MnFeNiGa (space group F-43m)
functional: LDA
electronic DOS in a window of about ±0.2 eV centered on the Fermi energy: 0.769 states/eV per atom
mean Fermi speed: 1.504 10⁵ m/s
spin polarization P close to the Fermi level: 62.51 %
maximum local spin moment: 2.531 μB

TaCo2B4 (space group Immm)
functional: LDA
electronic DOS in a window of about ±0.4 eV centered on the Fermi energy: 0.348 states/eV per atom

VMoSe3Te (space group Imm2)
functional: r2SCAN+D3(BJ)
electronic DOS in a window of about ±0.4 eV centered on the Fermi energy: 0.322 states/eV per atom
spin polarization P close to the Fermi level: 3.97 %
maximum local spin moment: 1.177 μB

Hf2PdAl3 (space group P63/mmc)
functional: PBEsol
electronic DOS in a window of about ±0.4 eV centered on the Fermi energy: 0.787 states/eV per atom

orthorhombic Ti3PN (space group Cmcm), (110)-oriented surface, 9.1-Å-thick slab
functional: r²SCAN
mean nearest-neighbour distance: 2.110 angstrom
slab thickness between the outermost nuclei: 8.084 angstrom
minimum nearest-neighbour distance: 1.971 angstrom

cubic CdNi3O4 (space group Pm-3n)
functional: revTPSS
remark: doubtful: it includes the strain energy of another functional's geometry
formation energy from the elements: -0.79 eV atom⁻¹

CaRuSn (space group P4/nmm)
functional: PET-OMAD-S (machine-learned potential)
remark: without LO-TO splitting
highest phonon wavenumber at q = 0 (without LO–TO splitting): 229 cm-1

rock-salt TiC (space group Fm-3m), rhenium substitutional on titanium, doped with 12.5% rhenium
functional: PBEsol
electronic DOS in a window of about ±0.4 eV centered on the Fermi energy: 0.337 states/eV per atom

tetragonal Ir3PtGa4 (space group P4/mmm), (110)-oriented surface, 6.2-Å-thick slab
functional: PBEsol
calculated VBM–CBM gap: 0.00 eV

In2Al3N5 (space group R3m), neutral N vacancy (site 4 of 5), 40-atom cell, from the pure elements
functional: LDA
remark: doubtful: it includes the strain energy of another functional's geometry
formation energy E_f: 4.98 eV

YScMn2CSi2 (space group Cm), (010) surface, 3.7 Å film
functional: r2SCAN+rVV10
electronic DOS in a window of about ±0.2 eV centered on the Fermi energy: 0.467 states/eV per atom
spin polarization P close to the Fermi level: -30.57 %
maximum local spin moment: 3.037 μB

rhombohedral TiZrCN (space group R3m), neutral vacancy on the titanium sublattice, 28-atom supercell, elemental reference states
functional: MACE-MPA-0 (machine-learned potential)
formation energy E_f: 5.57 eV

orthorhombic Cu2SiS2Se (space group Imm2), (010)-oriented surface, 22.0-Å-thick slab
functional: HSE06
mean nearest-neighbour distance: 2.196 angstrom
slab thickness between the outermost nuclei: 20.39 angstrom
minimum nearest-neighbour distance: 2.073 angstrom

orthorhombic YHfNi2Al4 (space group Amm2), (010)-oriented surface, 6.1-Å-thick slab
functional: AM05
electronic DOS in a window of about ±0.2 eV centered on the Fermi energy: 0.788 states/eV per atom

TiCo2NiSi5 (space group P3m1), neutral Ni vacancy, 36-atom cell, from the pure elements
functional: r2SCAN-L
remark: doubtful: it includes the strain energy of another functional's geometry
formation energy E_f: 2.54 eV

Au5Ag (space group P-62m), (10-10) surface, 12.9 Å film
functional: EAM (force field)
γ_surf: 1.21 J/m²